Simulation summary

Crystal  System  Functional  Minimum Ba–F interatomic distance in charge state +1 [Å]  Ba off-site displacement, q = +1 [Å]  Minimum Ba–F interatomic distance in charge state 0 [Å]  Ba off-site displacement, q = 0 [Å]
sellaite (MgF2)  barium-on-magnesium substitution  hybrid DFT (HSE06)  2.36  0.40  2.37  0.24